Calculated properties

gaseous ScCl2(OMe) (name: dichloro(methoxo)scandium) was studied in ωB97M-V//ωB97X-D3(BJ) (remark: not checked against measurements), where its IP_vert equals 10.86 eV, its IP_ad equals 10.08 eV, its E(neutral) − E(anion) with both at the neutral equilibrium geometry equals 0.94 eV, its electron affinity (adiabatic) equals 1.24 eV and its E(neutral) − E(anion) at the anion's equilibrium geometry equals 1.46 eV.
Within r²SCAN-D4//ωB97X-D3(BJ), gaseous In(OiPr)2 (name: diisopropoxoindium) (remark: not checked against measurements) is found to have an IP_vert of 7.51 eV, an E(neutral) − E(anion) with both at the neutral equilibrium geometry of 1.69 eV, an electron affinity (adiabatic) of 2.44 eV and an E(neutral) − E(anion) at the anion's equilibrium geometry of 2.80 eV.
gaseous SiF(OH)2 (name: fluorodihydroxosilicon) was studied in r²SCAN-D4//ωB97X-D3(BJ) (remark: not checked against measurements), where its IP_vert equals 8.98 eV, its IP_ad equals 7.57 eV, its E(neutral) − E(anion) with both at the neutral equilibrium geometry equals 0.72 eV, its electron affinity (adiabatic) equals 1.40 eV and its E(neutral) − E(anion) at the anion's equilibrium geometry equals 2.35 eV.
gaseous BH2(SMe) (name: (methanethiolato)borane) was studied in B2GP-PLYP-D3(BJ)//ωB97X-D3(BJ) (remark: not checked against measurements), where its IP_vert equals 10.10 eV and its IP_ad equals 9.62 eV.
gaseous S(OH)(OiPr) (name: hydroxo(isopropoxo)sulfur) was studied in CCSD(T)//ωB97X-D3(BJ) (remark: not checked against measurements), where its IP_vert equals 8.81 eV, its IP_ad equals 8.19 eV, its adiabatic EA (anion rearranges during geometry optimization) equals 1.24 eV and its VDE of the anion after isomerisation equals 2.10 eV.
Within B2GP-PLYP-D3(BJ)//ωB97X-D3(BJ), gaseous SnH2Et2 (name: diethyldihydridotin) (remark: not checked against measurements) is found to have an IP_vert of 9.35 eV and an IP_ad of 8.49 eV.
gaseous SnH (name: tin monohydride) was studied in B2GP-PLYP-D3(BJ)//ωB97X-D3(BJ) (remark: not checked against measurements), where its IP_vert equals 7.26 eV, its IP_ad equals 7.26 eV, its E(neutral) − E(anion) with both at the neutral equilibrium geometry equals 1.07 eV, its electron affinity (adiabatic) equals 1.08 eV and its E(neutral) − E(anion) at the anion's equilibrium geometry equals 1.08 eV.
Within r²SCAN-D4//ωB97X-D3(BJ), gaseous RhO(OH) (name: hydroxooxorhodium) (remark: not checked against measurements) is found to have an IP_vert of 9.32 eV, an IP_ad of 9.26 eV, an E(neutral) − E(anion) with both at the neutral equilibrium geometry of 1.89 eV and an electron affinity (adiabatic) of 2.07 eV.
Within r²SCAN-D4//ωB97X-D3(BJ), gaseous MoCl3(NH2) (name: amidotrichloromolybdenum) (remark: not checked against measurements) is found to have an IP_vert of 8.02 eV, an IP_ad of 7.79 eV, an E(neutral) − E(anion) with both at the neutral equilibrium geometry of 1.19 eV, an electron affinity (adiabatic) of 2.18 eV and an E(neutral) − E(anion) at the anion's equilibrium geometry of 3.01 eV.
gaseous InO (name: indium monoxide) was studied in B2GP-PLYP-D3(BJ)//ωB97X-D3(BJ) (remark: not checked against measurements), where its IP_vert equals 9.12 eV, its adiabatic ionization potential (cation consists of loosely bound fragments) equals 8.81 eV, its E(neutral) − E(anion) with both at the neutral equilibrium geometry equals 2.25 eV, its electron affinity (adiabatic) equals 2.40 eV and its E(neutral) − E(anion) at the anion's equilibrium geometry equals 2.51 eV.
gaseous OsCp2 (name: bis(cyclopentadienyl)osmium) was studied in r²SCAN-D4//ωB97X-D3(BJ), where its IP_vert equals 7.00 eV.
gaseous ZrI (name: zirconium monoiodide) was studied in B2GP-PLYP-D3(BJ)//ωB97X-D3(BJ) (remark: a ground state's spin is unsure), where its IP_vert equals 6.39 eV.
Within PBE0-D3(BJ)//ωB97X-D3(BJ), gaseous WO(NH2)2 (name: diamidooxotungsten) (remark: not checked against measurements) is found to have an IP_vert of 7.02 eV, an IP_ad of 6.97 eV, an electron affinity (adiabatic) of 0.53 eV and an E(neutral) − E(anion) at the anion's equilibrium geometry of 1.08 eV.
gaseous Ge(allyl)2 (name: bis(allyl)germanium) was studied in B2GP-PLYP-D3(BJ)//ωB97X-D3(BJ) (remark: not checked against measurements), where its IP_vert equals 7.88 eV, its IP_ad equals 7.45 eV, its adiabatic EA (anion rearranges during geometry optimization) equals 0.49 eV and its VDE of the anion after isomerisation equals 1.05 eV.
Within ωB97M-V//ωB97X-D3(BJ), gaseous AlH(NH3) (name: amminehydridoaluminium) (remark: not checked against measurements) is found to have an IP_vert of 6.85 eV and an IP_ad of 6.59 eV.
Within r²SCAN-D4//ωB97X-D3(BJ), gaseous SnMe(OMe)2 (name: dimethoxo(methyl)tin) (remark: not checked against measurements) is found to have an IP_vert of 7.75 eV, an IP_ad of 7.09 eV, an E(neutral) − E(anion) with both at the neutral equilibrium geometry of 1.60 eV, an electron affinity (adiabatic) of 2.31 eV and an E(neutral) − E(anion) at the anion's equilibrium geometry of 2.71 eV.
gaseous Ga(O2CH) (name: (formato)gallium) was studied in CCSD(T)//ωB97X-D3(BJ) (remark: not checked against measurements), where its IP_vert equals 9.64 eV, its IP_ad equals 9.35 eV, its adiabatic EA (anion rearranges during geometry optimization) equals 0.10 eV and its VDE of the anion after isomerisation equals 0.68 eV.
Within PBE0-D3(BJ)//ωB97X-D3(BJ), gaseous ZnCl(OEt) (name: chloro(ethoxo)zinc) (remark: not checked against measurements) is found to have an IP_vert of 9.68 eV, an IP_ad of 9.34 eV, an electron affinity (adiabatic) of 0.80 eV and an E(neutral) − E(anion) at the anion's equilibrium geometry of 2.15 eV.
Within ωB97M-V//ωB97X-D3(BJ), gaseous Co(CO)3(NO) (name: tricarbonyl(nitrosyl)cobalt) (remark: may be wrong, to judge by measurements; spin-contaminated) is found to have an IP_vert of 8.25 eV.
gaseous TaOF2 (name: difluorooxotantalum) was studied in PBE0-D3(BJ)//ωB97X-D3(BJ) (remark: not checked against measurements), where its IP_vert equals 9.59 eV, its IP_ad equals 9.00 eV, its E(neutral) − E(anion) with both at the neutral equilibrium geometry equals 1.70 eV, its electron affinity (adiabatic) equals 1.70 eV and its E(neutral) − E(anion) at the anion's equilibrium geometry equals 1.80 eV.
Within PBE0-D3(BJ)//ωB97X-D3(BJ), gaseous Ir(MeCp)(CO) (name: carbonyl(methylcyclopentadienyl)iridium) (remark: not checked against measurements; a ground state's spin is unsure) is found to have an IP_vert of 6.99 eV, an IP_ad of 6.74 eV, an E(neutral) − E(anion) with both at the neutral equilibrium geometry of 1.19 eV and an electron affinity (adiabatic) of 1.51 eV.
Within r²SCAN-D4//ωB97X-D3(BJ), gaseous NiCl2(OMe2) (name: dichloro(dimethyl ether)nickel) (remark: not checked against measurements) is found to have an IP_vert of 9.40 eV, an E(neutral) − E(anion) with both at the neutral equilibrium geometry of 1.82 eV, an adiabatic electron affinity (AEA) with the anion as a loose complex of fragments of 2.05 eV and a VDE of the anion (dissociated into weakly bound fragments) of 2.96 eV.
Within B2GP-PLYP-D3(BJ)//ωB97X-D3(BJ), gaseous In(C5Me5)Me (name: methyl(pentamethylcyclopentadienyl)indium) (remark: not checked against measurements) is found to have an IP_vert of 5.87 eV, an IP_ad of 5.40 eV and an E(neutral) − E(anion) with both at the neutral equilibrium geometry of 0.95 eV.
gaseous TaF4(NHMe) (name: tetrafluoro(methylamido)tantalum) was studied in r²SCAN-D4//ωB97X-D3(BJ) (remark: not checked against measurements), where its IP_vert equals 10.10 eV, its IP_ad equals 9.08 eV, its E(neutral) − E(anion) with both at the neutral equilibrium geometry equals 0.38 eV, its electron affinity (adiabatic) equals 0.56 eV and its E(neutral) − E(anion) at the anion's equilibrium geometry equals 1.23 eV.
gaseous RhBr(CO)3 (name: bromotricarbonylrhodium) was studied in PBE0-D3(BJ)//ωB97X-D3(BJ) (remark: not checked against measurements), where its IP_vert equals 9.13 eV, its IP_ad equals 8.92 eV, its E(neutral) − E(anion) with both at the neutral equilibrium geometry equals 1.27 eV, its electron affinity (adiabatic) equals 1.70 eV and its E(neutral) − E(anion) at the anion's equilibrium geometry equals 2.59 eV.
Within CCSD(T)//ωB97X-D3(BJ), gaseous CoH (name: cobalt monohydride) (remark: not checked against measurements; spin-contaminated) is found to have an IP_vert of 7.90 eV, an IP_ad of 7.90 eV and an E(neutral) − E(anion) with both at the neutral equilibrium geometry of 0.64 eV.
gaseous YHEt2 (name: diethylhydridoyttrium) was studied in CCSD(T)//ωB97X-D3(BJ) (remark: not checked against measurements), where its IP_vert equals 8.17 eV, its adiabatic IE with rearrangement upon ionization equals 7.33 eV, its adiabatic EA (anion rearranges during geometry optimization) equals 0.61 eV and its VDE of the anion after isomerisation equals 0.94 eV.
gaseous CF3CF=CH2 (name: 2,3,3,3-tetrafluoropropene) was studied in ωB97M-V//ωB97X-D3(BJ), where its IP_vert equals 11.10 eV and its IP_ad equals 10.64 eV.
gaseous Mo(NH3) (name: amminemolybdenum) was studied in PBE0-D3(BJ)//ωB97X-D3(BJ) (remark: not checked against measurements; a ground state's spin is unsure), where its IP_vert equals 5.63 eV, its IP_ad equals 5.42 eV and its E(neutral) − E(anion) with both at the neutral equilibrium geometry equals 0.25 eV.
gaseous PbI4 (name: lead tetraiodide) was studied in B2GP-PLYP-D3(BJ)//ωB97X-D3(BJ) (remark: not checked against measurements), where its IP_vert equals 9.52 eV, its IP_ad equals 8.95 eV and its electron affinity (adiabatic) equals 3.66 eV.
Within ωB97M-V//ωB97X-D3(BJ), gaseous CuBr2 (name: copper dibromide) is found to have an IP_vert of 10.05 eV.
Within PBE0-D3(BJ)//ωB97X-D3(BJ), gaseous ZrOF2 (name: difluorooxozirconium) (remark: not checked against measurements) is found to have an IP_vert of 11.23 eV, an IP_ad of 10.38 eV, an E(neutral) − E(anion) with both at the neutral equilibrium geometry of 1.53 eV, an electron affinity (adiabatic) of 1.64 eV and an E(neutral) − E(anion) at the anion's equilibrium geometry of 1.77 eV.